Computed values

DFT-r2SCAN run on SnSiO4 [I41md] (remark: doubtful: it includes the strain energy of another functional's geometry) finished: formation enthalpy = -2.21 eV/atom
TPSS run on KYCdN2 [Pmm2], on the lattice of RbYCdN2 finished: calculated minimum direct band gap = 1.198 eV
DFT-PBE run on Mn6Co7Al16 [Fm-3m] finished: net spin moment = 0.47 μ_B/atom
GLLB-SC run on K2AgAlCl6 [Fm-3m], -0.8% biaxial strain in the (001) plane (remark: doubtful) finished: hole eff. mass (directional harmonic avg.) = 1.039 m0
DFT-PBE run on BiInTe3, ultrathin sheet finished: average nearest-neighbour interatomic distance = 3.032 Å, geometric thickness (center to center of the outermost atoms) = 7.274 Å, unit-cell parameter a = 4.364 Å, ⟨d_NN⟩ (In site, 6-fold coordination) = 3.056 Å
PET-OMAD-S (machine-learned potential) run on Na6PBi [P-6m2], +2.25% biaxial strain in the (0001) plane (remark: without LO-TO splitting) finished: top zone-centre optical mode = 213 cm-1
GW (G₀W₀@PBE) run on GaAlSb2 [P3m1] finished: calculated minimum direct band gap = 0.641 eV
DFT-r2SCAN run on Sn3Si5 [P-43m], on the lattice of Sn3Ge5 finished: average nearest-neighbour interatomic distance = 2.542 Å, ⟨d_NN⟩ (Si site, 4-fold coordination) = 2.582 Å